First-principles data

Formula  Symmetry  Functional  E(VB) − E(VB−1) [eV]
SrAl<sub>2</sub>Si<sub>2</sub>O<sub>8</sub>  P-3c1  r2SCAN  0.00
C<sub>12</sub>H<sub>2</sub>AgBr<sub>2</sub>N<sub>4</sub>  P-1  r2SCAN+rVV10  0.46